K2GeAs2 (Ibam) by HISS -> band gap calculated with HISS 1.81 eV, theoretical HISS minimum direct gap minus fundamental gap 0.11 eV
MgGa2GeN4 (I-42m) by HISS -> band gap calculated with HISS 4.29 eV, theoretical HISS minimum direct gap minus fundamental gap 0.00 eV
MgGa2SiN4 (Pmn21) by HISS -> band gap calculated with HISS 5.35 eV, theoretical HISS minimum direct gap minus fundamental gap 0.08 eV
SrGeSe2 (P21/c) by HISS -> band gap calculated with HISS 2.16 eV, theoretical HISS minimum direct gap minus fundamental gap 0.00 eV
β-Ga2Se3 (Cc) by HISS -> band gap calculated with HISS 2.49 eV, theoretical HISS minimum direct gap minus fundamental gap 0.00 eV [measured: band gap 2.04 eV (β, 77 K, indirect, electroabsorption)]
Rb2Zn3O4 (C2/c) by HISS -> band gap calculated with HISS 3.99 eV, theoretical HISS minimum direct gap minus fundamental gap 0.00 eV
Al6C3N2 (R-3m) by HISS -> band gap calculated with HISS 0.67 eV, theoretical HISS minimum direct gap minus fundamental gap 0.92 eV
GaSnS3 (P-31m) by HISS -> band gap calculated with HISS 0.97 eV, theoretical HISS minimum direct gap minus fundamental gap 0.87 eV
BaMg2O3 (Immm) by HISS -> band gap calculated with HISS 5.43 eV, theoretical HISS minimum direct gap minus fundamental gap 0.34 eV
Al2CS (I-42d) by HISS -> band gap calculated with HISS 2.98 eV, theoretical HISS minimum direct gap minus fundamental gap 0.00 eV
D022 VAl3 (I4/mmm) by HISS -> band gap calculated with HISS 0.00 eV
K4CdAs2 (R-3m) by HISS -> band gap calculated with HISS 1.43 eV, theoretical HISS minimum direct gap minus fundamental gap 0.08 eV
Na2ZnSi2O6 (Fdd2) by HISS -> band gap calculated with HISS 6.87 eV, theoretical HISS minimum direct gap minus fundamental gap 0.06 eV
Hg2ZnTe3 (Cc) by HISS -> band gap calculated with HISS 0.89 eV, theoretical HISS minimum direct gap minus fundamental gap 0.00 eV
rock-salt ZnO by HISS -> band gap calculated with HISS 3.81 eV, theoretical HISS minimum direct gap minus fundamental gap 1.30 eV [measured: ZnO (phase not stated): band gap 3.2 eV (near room temperature)]
Mo3N2 (C2/m) by HISS -> band gap calculated with HISS 0.00 eV